| Formula | Case | Method | Remark | Harmonic frequency [1/cm] |
|---|---|---|---|---|
| α-cristobalite SiO2(101) with 4.9 single silanols per nm² | band of the O-H stretch of OH bonded to Si (one mode per cell) at the reacting site after the step O-HfI3* + H2O → O-HfI2(OH)* + HI (earlier: HfI4 binds at O-H and loses I as HI), 1.6 nm² cell | rev-vdW-DF2 | such values missed their lab check in r2SCAN+rVV10; the product may have lower forms | 3665 |